Simulation summary

| compound | system | theory | remark | result |
|---|---|---|---|---|
| a-Ga-Zn-O (cation ratio Ga:Zn = 1:5) | O atom (bonded to 1 Ga and 2 Zn; 3.81 Å from the defect) at interstitial H (charge -1; as H on metal; nearest metals Zn at 1.6 Å, Zn at 1.8 Å, Zn at 3.1 Å, Zn at 3.2 Å and Ga at 3.3 Å) | DFT-r2SCAN | not checked against measurements; a learned potential made the glass; usually not the lowest form at this charge; without the cell's charged background, about 0.2 eV higher per unit of positive charge; with the core hole its sign may differ | initial-state O 1s binding energy relative to the average for oxygen in the defect-free film -0.47 eV; ΔEB(O 1s, initial state) with respect to the same site in the defect-free cell 0.03 eV |
| amorphous indium gallium zinc oxide with an atomic ratio of In:Ga:Zn = 1:3:6 | O atom (neighbours Zn at 1.90 Å (which has 4 O), Zn at 1.97 Å (4 O), In at 2.11 Å (6 O)), quenched structure 8, no defects, broadening of 1 eV, energy axis shifted so the ZnO peak matches experiment | r²SCAN with a full core hole | such values missed their lab check; a learned potential made the glass | O K-edge onset energy (σ = 0.25 Mb) 531.53 eV; E_centroid (O K-edge XAS, 528–548 eV) 538.23 eV; position of the only O K-edge absorption peak 533.5 eV |
| Nb₂O₅ glass | reaction Nb-O + HF → Nb-F + H-O of one molecule with one Nb-O bond, for one representative 2 Å Nb–O bond, attacked Nb coordinated by 6 O, leaving O by 2 Nb, Nb–O–Nb angle 163° | PBE0-D3(BJ) on r²SCAN+rVV10 geometries | the same calculation in r2SCAN+rVV10 missed its lab check on reaction energies; a learned potential made the glass; other bonds change too; the search is unsure in glasses with a metal; the attacked bond doesn't fully break | energy of reaction from the separated gas molecule and glass, negative when energetically favored -0.57 eV |
| a-In-Zn-O (cation ratio In:Zn = 5:1) | O atom (neighbours In at 2.05 Å (which has 5 O), In at 2.21 Å (6 O), In at 2.21 Å (5 O)), quenched structure 7, no defects, broadening of 1 eV, energy axis shifted so the ZnO peak matches experiment | LAK with a full core hole on r²SCAN geometries | such values missed their lab check; a learned potential made the glass | O K-edge onset energy (σ = 0.25 Mb) 530.94 eV; E_centroid (O K-edge XAS, 528–548 eV) 538.01 eV; position of the 1st of 4 absorption peaks at the O K edge 532.8 eV; energy position of oxygen K-edge XANES peak 2 of 4 536.3 eV; hν at O K-edge XAS peak 3 of 4 540.0 eV; energy position of peak 4 of 4 in the O K-edge X-ray absorption near-edge structure 543.5 eV |
| fluorinated bixbyite In2O3(111), with 3.4 F per nm² | ligand transfer F* + Al(CH3)3 → CH3* + AlF(CH3)2, which hands CH3 to a top In atom (originally bonded to 3 O and 3 F), 1.78 nm² cell | RPBE//r²SCAN+rVV10 | not checked against measurements; the reagent may bind far more strongly at the surface's O | adsorption energy of the reactant in the initial state, negative when bound -0.25 eV |
| a-In-Ga-O (cation ratio In:Ga = 1:2) | In atom (bonded to 5 O; 2.63 Å from the defect) at interstitial H (charge -1; as a hydroxyl; nearest metals Ga at 2.4 Å, Ga at 2.4 Å, Ga at 2.5 Å, In at 2.6 Å and Ga at 3.1 Å) | LAK on r²SCAN geometries | such values missed their lab check, which had only other elements; a learned potential made the glass; metals trap two of the electrons, and in HSE06 such forms are almost never as stable as charge +1; includes a lasting rearrangement of the glass | quadrupole coupling constant C_Q of ¹¹⁵In 74 MHz |
| a shorted capacitor of polar (Pca21) Hf0.5Zr0.5O2 (001) between Ti-ended TiN(111) electrodes | 8 cation planes thick, ordered alloy, rock-salt TiN strained to fit the film, abrupt single-domain model, polarization counted from cubic fluorite, with Zr in place of all the outermost cations at its top interface, polarized away from the top interface | r²SCAN+rVV10 | the same calculation in HSE06 missed its lab check; the film became distorted at an interface | n-type SBH (polarization away from the interface) 0.98 eV; n-type SBH (polarization into the interface) 0.39 eV; hole barrier height for polarization directed away from the interface 3.60 eV; hole Schottky barrier height with polarization pointing toward the interface 4.19 eV |
| bare Si(100), with buckled dimers (p(2×2)) | gain peak (mostly the symmetric C-H stretch of CH3 bonded to Si) in the infrared difference spectrum (after less before, reacting groups only, field normal to the surface, 20 cm-1 line width) of the step SiMe3Cl → SiMe3* + Cl*, 1.2 nm² cell | r²SCAN+rVV10 | not checked against measurements; the product may have lower forms | IR intensity increase ΔI per cell, as one line of the same peak height 2.1 km/mol |